| crystal | space group | method | mode-averaged longitudinal polar-optical phonon energy [meV] |
|---|---|---|---|
| Rb2HfTeO6 | Fm-3m | r²SCAN | 71 |